an O vacancy holding one H in amorphous InGaZnO4, charge +1, with H bonded to Ga at 1.66 Å, Zn at 1.86 Å, and 2.74 Å from the nearest O; r2SCAN (remark: a learned potential made the glass; this method's wavenumbers just missed their lab check); maximum harmonic vibrational wavenumber of H: 1489 cm^-1; Bader charge on H: -0.46 e